First-principles data

ordered ScSe₀.₅S₀.₅ (#194) by PBEsol -> frequency of the lowest Γ-point optical mode (negative values denote imaginary frequencies) 106.2 1/cm, ab-plane electron-phonon resistivity at 300 K 27.52 micro-ohm cm, c-axis resistivity due to electron-phonon scattering at 300 K 65.81 micro-ohm cm, λ 0.229, conduction-electron mean free path at 300 K 10.01 nm
Mg3Sc2Ru (P4/mmm) by LAK -> average DOS within approximately ±0.2 eV of the Fermi level 0.392 states/eV per atom